{"formula": "tetragonal Ag2 Al1 Au4 Ba2", "sg": "I4/mmm", "xc": "r2SCAN meta-GGA", "Fermi-level density of states [per eV per atom]": 0.33}